First-principles data

rhombohedral SnTiN2 (space group R-3m, No. 166), under 15 GPa / WC / average Fermi velocity: 2.753 10⁵ m/s
Cu3Au-type TiPt3, (110) plane strained biaxially by +0.5% / WC / average Fermi velocity: 2.761 10⁵ m/s
hcp palladium (space group P63/mmc, No. 194) / DFT (PBE) (remark: doubtful) / average Fermi velocity: 2.511 10⁵ m/s
rock-salt LaSb (space group Fm-3m) / WC+SOC / average Fermi velocity: 4.656 10⁵ m/s
rhombohedral Si2CGe (space group R3m, No. 160) / DFT (PBE) (remark: doubtful) / average Fermi velocity: 6.881 10⁵ m/s
tetragonal PtFe3 (space group P4/mmm, No. 123) / WC (remark: doubtful) / average Fermi velocity: 2.440 10⁵ m/s
orthorhombic MgHfZr2 (space group Pmm2, No. 25), under 2 GPa / DFT (PBEsol) (remark: doubtful) / average Fermi velocity: 2.059 10⁵ m/s
Heusler MnCo2Sb / rSCAN / average Fermi velocity: 8.143 10⁵ m/s / largest single-site spin moment (m_max): 3.636 μB
NiAs-type CrAs (space group P63/mmc) / DFT (PBE) (remark: doubtful) / average Fermi velocity: 3.895 10⁵ m/s
L11 NiCu (space group R-3m, No. 166), (0001) plane strained biaxially by -1% / WC / average Fermi velocity: 3.660 10⁵ m/s / largest single-site spin moment (m_max): 0.000 μB
L12 AuAg3 (space group Pm-3m) / DFT (PBEsol) (remark: doubtful) / average Fermi velocity: 10.72 10⁵ m/s
rhombohedral PbSnBi2 (space group R3m, No. 160), under 6 GPa / DFT-LDA (remark: doubtful) / average Fermi velocity: 9.719 10⁵ m/s